DFT results

[rev-vdW-DF2//r²SCAN+rVV10] surface obtained from clean α-Al2O3(0001) by exchanging 10.2 O/nm² for 2 F apiece, 1.37 nm² cell (remark: a rebuilt layer, which a real surface needn't reach): surface-modification-induced change in vacuum level relative to the electrostatic potential at the slab center = 2.74 eV